Simulation summary

An N atom (in C6H19GaN3; bonded to H, 2 C and Ga; donating an H bond to O) of reacted Ga(NMe2)3 (turned into C6H19GaN3 (with H from the slab, on O)) on (101)-oriented α-cristobalite SiO2 with a single-silanol surface concentration of 4.9 × 10¹⁴ cm⁻² (areal coverage of 0.61 per square nanometer) was studied in r²SCAN+rVV10 (remark: other products may be lower), where its bond length N-H equals 1.02 Å, its bond length N-C equals 1.48 Å, its bond length N-Ga equals 2.07 Å, its hydrogen-bond length from H to its acceptor (donated to O) equals 2.13 Å and its height above the adsorbate-free surface's top heavy atom equals 1.2 Å.
An N atom (in C8H25N4Zr; bonded to H, 2 C and Zr) of reacted Zr(NMe2)4 (turned into C8H25N4Zr (with H from the slab, on Ga and O)) on am-InGaZnO4 with a surface OH concentration of 6.9 per nm² (areal coverage of 0.86 per square nanometer) was studied in r²SCAN+rVV10 (remark: one small patch, and a learned potential made the glass; the surface is metastable, as it has a lower form; other products may be lower), where its bond length N-H equals 1.02 Å, its bond length N-C equals 1.47 Å, its bond length N-Zr equals 2.46 Å and its height above the adsorbate-free surface's top heavy atom equals 1.5 Å.
An N atom (in H6HfN3; bonded to 2 H and Hf; accepting an H bond from N; one of 3 alike) of the adsorbed product of the step N-HfCl(NH2)2* + NH3 → N-Hf(NH2)3* + HCl (earlier: HfCl4 binds at N-H and loses Cl as HCl, then NH3 replaces the grafted group's Cl with NH2, releasing HCl (twice)) on β-Si3N4(0001) surface with 6.0 NH2 and 6.0 NH groups per nm² (areal coverage of 0.67 per square nanometer) was studied in r²SCAN+rVV10 (remark: the product may have lower forms), where its bond length N-H equals 1.01 Å, its bond length N-Hf equals 2.11 Å, its hydrogen-bond length from H to its acceptor (accepted from N) equals 2.03 Å and its height above the adsorbate-free surface's top heavy atom equals 2.1 Å.
An N atom (in H3N2; bonded to 2 H and N, and to Ir of the surface) of the adsorbed product of the step N2H4 → NHNH2* + H* (N2H4 dissociates at a bond to H) on bare Ir(111) surface (areal coverage of 0.98 per square nanometer) was studied in r²SCAN+rVV10 (remark: the product may have lower forms), where its bond length N-H equals 1.02 Å, its bond length N-N equals 1.44 Å, its bond length N-Ir (to the surface) equals 2.13 Å and its height above the adsorbate-free surface's top heavy atom equals 2.0 Å.
Within r²SCAN+rVV10, a surface N atom (bonded to H and Al, and to Al of the adsorbate; accepting an H bond from N; 0.2 Å below the adsorbate-free surface's top heavy atom) beside the adsorbed product of the step N-H* + N-AlEt2* → (N)2AlEt* + C2H6 (earlier: AlEt3 monomer binds at N-H and loses Et as C2H6) on AlN(10-10), with one NH2 on each top Al and one H on each top N (coverage 1.08 per nm²) (remark: the product may have lower forms) is found to have a bond length N-H of 1.02 Å, a bond length N-Al of 1.85 Å, a bond length N-Al (to the adsorbate) of 1.91 Å and a hydrogen-bond length from H to its acceptor (accepted from N) of 1.93 Å.
An N atom (bonded to H and 2 C, and to Al of the surface) of intact adsorbed HNEtMe on am-Al2O3 with a surface OH concentration of 7.2 per nm² (areal coverage of 0.90 per square nanometer) was studied in r²SCAN+rVV10 (remark: one small patch, and a learned potential made the glass; the surface is metastable, as it has a lower form), where its bond length N-H equals 1.02 Å, its shortest bond length N-C equals 1.48 Å, its longest bond length N-C equals 1.49 Å, its bond length N-Al (to the surface) equals 2.04 Å and its height above the adsorbate-free surface's top heavy atom equals 0.0 Å.
Within r²SCAN+rVV10, an N atom (bonded to 2 H and C, and to Al of the surface) of intact adsorbed aniline on bare Al(111) surface (areal coverage of 0.91 per square nanometer) is found to have a bond length N-H of 1.02 Å, a bond length N-C of 1.43 Å, a bond length N-Al (to the surface) of 2.20 Å and a height above the adsorbate-free surface's top heavy atom of 2.4 Å.
Within r²SCAN+rVV10, an N atom (bonded to H and 2 C, and to Co of the surface) of intact adsorbed pyrrole on bare Co(0001) surface (areal coverage of 1.19 per square nanometer) is found to have a bond length N-H of 1.01 Å, a bond length N-C of 1.44 Å, a bond length N-Co (to the surface) of 2.02 Å and a height above the adsorbate-free surface's top heavy atom of 2.0 Å.
An N atom (bonded to H and 2 C) of gaseous N,N'-diisopropylacetamidine (HiPr-amd) (molecule in isolation) was studied in r²SCAN+rVV10, where its bond length N-H equals 1.01 Å, its shortest bond length N-C equals 1.37 Å and its longest bond length N-C equals 1.46 Å.
An N atom (bonded to 2 H and C, and to Ti of the surface) of intact adsorbed aniline on clean (100)-oriented TiN surface (areal coverage of 0.86 per square nanometer) was studied in r²SCAN+rVV10, where its bond length N-H equals 1.01 Å, its bond length N-C equals 1.41 Å, its bond length N-Ti (to the surface) equals 2.37 Å and its height above the adsorbate-free surface's top heavy atom equals 2.3 Å.
A surface N atom (bonded to H and 3 Ga; level with the adsorbate-free surface's top heavy atom) beside reacted EtSH (split into C2H5S (on Ga) and H (on N)) on clean (10-10)-oriented GaN surface (areal coverage of 1.01 per square nanometer) was studied in r²SCAN+rVV10 (remark: other products may be lower), where its bond length N-H equals 1.02 Å, its shortest bond length N-Ga equals 1.93 Å and its longest bond length N-Ga equals 1.97 Å.